DFT results

- Ga1 Ir1 Mn1 Os1 (F4̄3m): PBEsol with spin-orbit coupling in second variation PBEsol m_orb at the site with the largest local moment 0.121 μ_B
- B2 Fe1 Ta1 W1 (Cmmm): PBEsol with spin-orbit coupling in second variation PBEsol m_orb at the site with the largest local moment 0.144 μ_B